First-principles data

## LaCl$_3$(10-10), top La atom (originally bonded to 8 Cl) carrying 1 TMEDA (TMEDA = tetramethylethylenediamine), lateral cell area of 1.96 nm²
r²SCAN+rVV10 results
remark: a state may be metastable
Bader charge of the La atom: 2.15 e
total Bader charge of the ligands: 0.11 e
outward displacement of the La atom: 0.43 Å
length of the La atom's shortest bond to the surface: 2.89 Å
number of the La atom's remaining bonds to the surface: 7